Computed values

Q: What does RPBE ΔSCF on r2SCAN+rVV10 geometries give for a C atom (bonded to 3 H and C; one of 6 alike) of intact adsorbed SiH2(NHtBu)2 on Ru(0001), with a quarter layer of O in hcp hollows (2×2) (coverage 0.57 per nm²) (remark: its lab check passed, but had no case like this; at best metastable, as a reacted form is lower)?
A: The C 1s core-level binding energy (CLBE, Fermi-level reference, aligned to one measured peak) is 284.41 eV.

Q: What does r2SCAN ΔSCF on r2SCAN+rVV10 geometries give for a C atom (bonded to 3 H and In; one of 3 alike) of intact adsorbed InMe3 on bare TiO2 anatase (101) surface (surface coverage 0.86 nm⁻²) (remark: its lab check passed, but had no case like this)?
A: The binding energy Eb of the carbon 1s level with respect to the vacuum level of the surface without adsorbates (calibrated to one measured line) is 288.32 eV.

Q: What does PBEsol ΔSCF on r2SCAN+rVV10 geometries give for a C atom (in C3H9Si; bonded to 3 H and Si; C-Si 1.85 Å) of reacted SiMe3Cl (split into C3H9Si (on O) and Cl (on Y)) on fluorinated bixbyite Y2O3(111), with 3.1 bridging F per nm² (coverage 0.52 per nm²) (remark: its lab check passed, but had no case like this; other products may be lower)?
A: The binding energy Eb of the carbon 1s level with respect to the vacuum level of the surface without adsorbates (calibrated to one measured line) is 289.00 eV.

Q: What does PBEsol ΔSCF on r2SCAN+rVV10 geometries give for a C atom (bonded to 3 H and Hf) of intact adsorbed Hf(MeCp)2Me(OMe) on hydroxylated monoclinic ZrO2 (-111) facet with 4.5 μ-OH groups per nm² (surface coverage 0.75 nm⁻²) (remark: its lab check passed, but had no case like this)?
A: The binding energy Eb of the carbon 1s level with respect to the vacuum level of the surface without adsorbates (calibrated to one measured line) is 287.74 eV.

Q: What does PBEsol ΔSCF on r2SCAN+rVV10 geometries give for a C atom (in C5O5W; bonded to O and W; C-O 1.15 Å, C-W 1.96 Å) of the adsorbed product of the step W(CO)6 → W(CO)5* + CO on SiO2(101) (α-cristobalite, single SiOH: 4.9 nm⁻²) (surface coverage 0.61 nm⁻²) (remark: its lab check passed, but had no case like this; the product may have lower forms)?
A: The binding energy Eb of the carbon 1s level with respect to the vacuum level of the surface without adsorbates (calibrated to one measured line) is 291.77 eV.

Q: What does PBEsol ΔSCF on r2SCAN+rVV10 geometries give for a C atom (in a molecule with no bond to the surface; bonded to 3 H and N; one of 4 alike) of intact adsorbed Hf(NEtMe)4 on hydroxylated α-Al2O3(0001), with 15.3 bridging OH per nm² (coverage 0.73 per nm²) (remark: its lab check passed, but had no case like this)?
A: The binding energy Eb of the carbon 1s level with respect to the vacuum level of the surface without adsorbates (calibrated to one measured line) is 289.94 eV.

Q: What does PBEsol ΔSCF on r2SCAN+rVV10 geometries give for a C atom (bonded to 3 H and C) of intact adsorbed acetic acid on wurtzite ZnO(10-10) fluorinated to 11.9 F/nm² (surface coverage 0.75 nm⁻²) (remark: its lab check passed, but had no case like this; the surface is metastable, as it has a lower form)?
A: The binding energy Eb of the carbon 1s level with respect to the vacuum level of the surface without adsorbates (calibrated to one measured line) is 291.34 eV.

Q: What does RPBE ΔSCF on r2SCAN+rVV10 geometries give for a C atom (in C5H4; bonded to H and 2 C, and to Rh of the surface; one of 4 alike) of the adsorbed product of the step C5H5* → C5H4* + H* (earlier: Cp is adsorbed alone) on adsorbate-free Rh (111) facet (surface coverage 1.01 nm⁻²) (remark: its lab check passed, but had no case like this; the product may have lower forms)?
A: The C 1s core-level binding energy (CLBE, Fermi-level reference, aligned to one measured peak) is 283.79 eV.

Task: estimate the PBEsol ΔSCF on r2SCAN+rVV10 geometries result for a C atom (bonded to 3 H and C; C-C 1.54 Å) of intact adsorbed AlEt3 on β-Si3N4 (0001) facet functionalized with OH at 6.0/nm² and NH at 6.0/nm² (surface coverage 0.67 nm⁻²) (remark: its lab check passed, but had no case like this; the surface is metastable, as it has a lower form).
Answer: binding energy Eb of the carbon 1s level with respect to the vacuum level of the surface without adsorbates (calibrated to one measured line) 289.18 eV

Q: What does RPBE ΔSCF on r2SCAN+rVV10 geometries give for a C atom (in CO; bonded to O, and to 4 W of the surface) of the adsorbed product of the step Co(C5H5)(CO)* → Co(C5H5)* + CO* (earlier: CoCp(CO)2 dissociates at its bond to CO) on bare W(110) (coverage 0.88 per nm²) (remark: its lab check passed, but had no case like this; the product may have lower forms)?
A: The C 1s core-level binding energy (CLBE, Fermi-level reference, aligned to one measured peak) is 284.72 eV.

Task: estimate the r2SCAN ΔSCF on r2SCAN+rVV10 geometries result for a C atom (in a molecule with no bond to the surface; bonded to 2 H and 2 C; one of 2 alike) of intact adsorbed Ru(EtCp)2 on hydroxylated monoclinic HfO2(-111) surface (2.3 terminal OH/nm², 2.3 bridging OH/nm²) (surface coverage 0.76 nm⁻²) (remark: its lab check passed, but had no case like this).
Answer: binding energy Eb of the carbon 1s level with respect to the vacuum level of the surface without adsorbates (calibrated to one measured line) 290.19 eV

Q: What does r2SCAN ΔSCF on r2SCAN+rVV10 geometries give for a C atom (in C8H10O2Ru; bonded to O and Ru, and to Pt of the surface; one of 2 alike) of the adsorbed product of the step Ru(dmbd)(CO)3 → Ru(dmbd)(CO)2* + CO* (dmbd = 2,3-dimethylbutadiene) on Pt(111), with a quarter layer of O in fcc hollows (2×2) (coverage 0.94 per nm²) (remark: its lab check passed, but had no case like this; the program warned about the relaxation's electronic state; the product may have lower forms)?
A: The C 1s core-level binding energy (CLBE, Fermi-level reference, aligned to one measured peak) is 285.61 eV.

Q: What does r2SCAN ΔSCF on r2SCAN+rVV10 geometries give for a C atom (in C8H13Pt; bonded to H, 2 C and Pt; one of 2 alike) of reacted Pt(MeCp)Me3 (split into C8H13Pt (on Ga and N) and CH3 (on Ga)) on clean GaN(10-10) (surface coverage 1.01 nm⁻²) (remark: its lab check passed, but had no case like this; other products may be lower)?
A: The binding energy Eb of the carbon 1s level with respect to the vacuum level of the surface without adsorbates (calibrated to one measured line) is 289.71 eV.

Task: estimate the HSE06 ΔSCF on r2SCAN+rVV10 geometries result for a C atom (bonded to 3 H and C) of intact adsorbed acetic acid on clean Si(111)-(2×2) adatom–rest-atom surface (surface coverage 0.65 nm⁻²) (remark: the real surface's full reconstruction is left out; at best metastable, as a reacted form is lower; a bond of the surface opens).
Answer: binding energy Eb of the carbon 1s level with respect to the vacuum level of the surface without adsorbates (calibrated to one measured line) 289.65 eV

Q: What does HSE06 ΔSCF on r2SCAN+rVV10 geometries give for a C atom (in C4H10Al; bonded to 2 H, C and Al, and to Al of the surface) of reacted AlEt3 (split into C4H10Al (on Al and N) and C2H5 (on Al)) on clean AlN(10-10) (surface coverage 1.08 nm⁻²) (remark: its lab check passed, but had no case like this; other products may be lower)?
A: The binding energy Eb of the carbon 1s level with respect to the vacuum level of the surface without adsorbates (calibrated to one measured line) is 289.19 eV.

Q: What does PBEsol ΔSCF on r2SCAN+rVV10 geometries give for a C atom (bonded to 3 H and S; one of 2 alike) of intact adsorbed Me2S2 on adsorbate-free Cu (111) facet (surface coverage 1.14 nm⁻²) (remark: its lab check passed, but had no case like this; at best metastable, as a reacted form is lower)?
A: The C 1s core-level binding energy (CLBE, Fermi-level reference, aligned to one measured peak) is 285.40 eV.